Computed values

amorphous InGaZnO4 of low density (4.75 g/cm³), O atom (neighbours Ga at 1.86 Å (which has 4 O), Zn at 1.99 Å (4 O), In at 2.13 Å (5 O); 1.7 Å from the defect) at an O vacancy (charge +2; the missing O was bonded to 1 In, 1 Ga and 1 Zn; nearest metals Zn at 2.0 Å, In at 2.3 Å, Ga at 2.9 Å, Zn at 3.2 Å and Ga at 3.3 Å), 1 eV broadening, energy scale calibrated to ZnO's measured peak
functional: r2SCAN with a full core hole
remark: such values missed their lab check; a learned potential made the glass
rising-edge energy at 0.25 Mb in the O K-edge absorption spectrum: 531.76 eV
O K-edge absorption centroid position in the 528–548 eV window: 538.52 eV
position of the 1st of 3 absorption peaks at the O K edge: 534.7 eV
hν at the 2nd of 3 O K-edge absorption maxima: 542.3 eV
O K-edge XAS peak energy E$_{peak}$ (3rd of 3): 546.4 eV

amorphous multicomponent oxide with In, Ga and Zn cations in a mole ratio of 3:1:2, O atom (neighbours Ga at 1.83 Å (which has 4 O), Zn at 1.98 Å (4 O), In at 2.16 Å (5 O), In at 2.57 Å (5 O); 3.87 Å from the defect) at an O vacancy (charge +2; the missing O was bonded to 3 In and 1 Zn; nearest metals Zn at 1.9 Å, In at 2.3 Å, In at 2.4 Å, In at 2.6 Å and In at 3.4 Å), 1 eV line broadening, absolute energy scale set by the measured peak of ZnO
functional: r2SCAN with half a core hole
remark: such values missed their lab check; a learned potential made the glass; includes a lasting rearrangement of the glass
rising-edge energy at 0.25 Mb in the O K-edge absorption spectrum: 531.79 eV
O K-edge absorption centroid position in the 528–548 eV window: 538.75 eV
position of the 1st of 4 absorption peaks at the O K edge: 535.4 eV
hν at the 2nd of 4 O K-edge absorption maxima: 537.8 eV
O K-edge XAS peak energy E$_{peak}$ (3rd of 4): 541.2 eV
location of the 4th of 4 maxima in the O K-edge absorption cross-section: 547.2 eV